Task: estimate the vdW-DF3-opt2 result for Cu substituting for Ni in NiSi3Sr2 (Pmm2) (1 in every 4 substituted).
Answer: D(E) averaged from about 0.4 eV below to about 0.4 eV above EF 0.404 states/eV per atom

Task: estimate the r2SCAN+SOC result for Mg substituting for Ca in Ca2CuP2Pd (P-6m2) (1 in every 18 substituted).
Answer: D(E) averaged from about 0.4 eV below to about 0.4 eV above EF 0.196 states/eV per atom

Task: estimate the HSEsol result for Zr substituting for Ti in AgTiZn6 (P4/mmm) (1 in every 4 substituted).
Answer: D(E) averaged from about 0.4 eV below to about 0.4 eV above EF 0.268 states/eV per atom

Q: What does OFR2 give for Au substituting for Pd (next to 3 Ca and 6 In) in CaInPd (P31m) (1 in every 9 substituted)?
A: The D(E) averaged from about 0.4 eV below to about 0.4 eV above EF is 0.487 states/eV per atom.

Task: estimate the r2SCAN meta-GGA result for AlIr2W (P4/mmm).
Answer: D(E) averaged from about 0.4 eV below to about 0.4 eV above EF 0.262 states/eV per atom, polycrystalline shear modulus in the Voigt-Reuss-Hill approximation 185.0 GPa, E_Hill 460.7 GPa, c11 610.3 GPa, c12 126.7 GPa and c13 195.6 GPa

Q: What does optPBE-vdW give for a neutral vacancy on the Ni sublattice (site 3 of 3) in CoNi5Pt6 (P4/mmm) (supercell of 48 atoms)?
A: The D(E) averaged from about 0.4 eV below to about 0.4 eV above EF is 1.483 states/eV per atom, the spin polarisation of the electronic states near the Fermi level is -38.82 %, the net magnetic moment of the simulation cell (spin only) is 28.81 Bohr magnetons and the maximum local spin moment is 1.941 Bohr magnetons.

Task: estimate the SOGGA result for Li substituting for Mo in molybdenum diphosphide (MoP2) (Cmc21) (1 in every 12 substituted).
Answer: D(E) averaged from about 0.4 eV below to about 0.4 eV above EF 0.200 states/eV per atom

Q: What does r2SCAN meta-GGA give for a neutral Rh-on-Nb antisite in NbPdPtRh (I-4m2) (supercell of 32 atoms)?
A: The D(E) averaged from about 0.4 eV below to about 0.4 eV above EF is 0.732 states/eV per atom.

Task: estimate the r2SCAN+rVV10 result for MgMnPd14 (P4/mmm).
Answer: D(E) averaged from about 0.4 eV below to about 0.4 eV above EF 1.042 states/eV per atom, spin polarisation of the electronic states near the Fermi level -14.39 % and maximum local spin moment 4.274 Bohr magnetons

Q: What does r2SCAN meta-GGA give for P substituting for S in plutonium monosulfide (PuS) (Fm-3m) (1 in every 16 substituted)?
A: The D(E) averaged from about 0.4 eV below to about 0.4 eV above EF is 1.173 states/eV per atom, the spin polarisation of the electronic states near the Fermi level is 78.12 %, the net magnetic moment of the simulation cell (spin only) is 90 Bohr magnetons and the maximum local spin moment is 5.045 Bohr magnetons.

Task: estimate the DFT (PBEsol) result for Re2Te12Zr13 (Cm) (long dopant–dopant distance).
Answer: D(E) averaged from about 0.4 eV below to about 0.4 eV above EF 0.572 states/eV per atom

Q: What does r2SCAN meta-GGA give for a neutral Ge vacancy in Ta2Mn3Ge (P63/mmc) (36-atom cell)?
A: The D(E) averaged from about 0.4 eV below to about 0.4 eV above EF is 0.836 states/eV per atom, the spin polarisation of the electronic states near the Fermi level is -2.60 %, the net magnetic moment of the simulation cell (spin only) is 29.21 Bohr magnetons and the maximum local spin moment is 2.471 Bohr magnetons.